Computed values

Task: estimate the r2SCAN on HSE06 geometries result for the Ga-Al pair (Ga_Ge–Al_Ge) in argutite (germanium dioxide) (charge -1, spin 1/2, about Cs symmetry, nucleus: Ge with 6 O at 1.86 to 1.93 Å, 3.32 Å from the atom with the most spin).
Answer: ⁷³Ge NQCC (eQV_zz/h) -21.3 MHz and Voronoi spin population of the atom -0.002 electrons

Task: estimate the r2SCAN ΔSCF on r2SCAN+rVV10 geometries result for a C atom (in C6H18HfN3; bonded to 3 H and N; one of 2 alike) of the adsorbed product of the step O-Hf(NEtMe)3* + NH3 → O-Hf(NH2)(NEtMe)2* + HNEtMe (earlier: Hf(NEtMe)4 binds at O-H and loses NEtMe as HNEtMe) on α-cristobalite SiO2(101) with 4.9 single silanols per nm² (coverage 0.61 per nm²) (remark: not checked against measurements; the product may have lower forms).
Answer: C 1s CLS referenced to C bonded to 3 H and N in free Hf(NMeEt)4, average of 4 like atoms -0.04 eV, initial-state part of the C 1s shift relative to C bonded to 3 H and N in gaseous Hf(NEtMe)4, a mean over 4 such atoms 0.30 eV and ΔBE_final(C 1s) vs. gas-phase TEMAHf, C with 3 H and N neighbours, mean over 4 such atoms -0.34 eV